Calculated properties

| compound | symmetry | theory | ω_max (r2SCAN) [1/cm] | r2SCAN most negative phonon frequency (0 if no imaginary modes) [1/cm] | r2SCAN wavenumber of the lowest Γ-point optical phonon (negative when imaginary) [1/cm] | average vibrational frequency of Rb (r2SCAN) [1/cm] | RMS displacement of Rb along one axis at 0 K (r2SCAN) [angstrom] | r²SCAN average force constant of rubidium [N/m] |
|---|---|---|---|---|---|---|---|---|
| RbAgSe4 | P212121 | r2SCAN+rVV10, harmonic | 254 | 0 | 24 | 69 | 0.0576 | 27 |